Formula, Space group, System, Theory, Bader charge of the Ta atom (defect charge +2) [e], Bader charge of the Ta atom (defect charge +1) [e], Bader charge of the Ta atom (defect charge 0) [e]
Al₈SbAs₇, "F-43m, #216", "Taᵢ defect, alloy with an ordered atomic arrangement", DFT-r2SCAN, 0.61, 0.23, -0.04